Computed values

Sr2Zn3Ge (Pmm2) by r²SCAN -> permittivity at 633 nm (ε1) -4.6, permittivity at 633 nm (ε2) 9.5
rhombohedral CsHIn (No. 166) by r2SCAN+rVV10 -> permittivity at 633 nm (ε1) 4.5, permittivity at 633 nm (ε2) 7.1
orthorhombic La5Pt6 (No. 65) by r²SCAN -> permittivity at 633 nm (ε1) 8.1, permittivity at 633 nm (ε2) 17
monoclinic AuBa2NZn (No. 11) by r2SCAN+rVV10 -> permittivity at 633 nm (ε1) 3.9, permittivity at 633 nm (ε2) 5.5
hexagonal Ga3RuSn2Y3 (No. 189) by r²SCAN -> permittivity at 633 nm (ε1) 11, permittivity at 633 nm (ε2) 17
tetragonal GaMn4Ta3 (No. 123) by r²SCAN -> permittivity at 633 nm (ε1) 7.5, permittivity at 633 nm (ε2) 29
cubic BaPPd (No. 198) by r²SCAN -> permittivity at 633 nm (ε1) 7.0, permittivity at 633 nm (ε2) 18
tetragonal AlCu2Ni (No. 123) by r²SCAN -> permittivity at 633 nm (ε1) -4.2, permittivity at 633 nm (ε2) 11